First-principles data

HSE06 on r²SCAN geometries gives an O atom (bonded to 2 In and 2 Zn; 3.73 Å from the defect) at interstitial H (charge +1; as a hydroxyl; nearest metals In at 2.5 Å, In at 2.7 Å, In at 2.8 Å, Zn at 2.8 Å and In at 2.9 Å) in amorphous In-Ga-Zn oxide (In:Ga:Zn = 2:1:2) (remark: such values missed their lab check; a learned potential made the glass; includes a lasting rearrangement of the glass) a ¹⁷O quadrupolar coupling constant C_Q of -1.29 MHz.